First-principles data

We ran DFT (r2SCAN) on the single Shockley stacking fault (3,1) on (0001) in SiC in P63mc (4H polytype, Zhdanov numbers counted towards the Si face, under 3% tensile strain along the plane's normal, counting the work against that constant stress) (remark: not checked against measurements) and found that its fault energy per unit area is 13.0 mJ/m².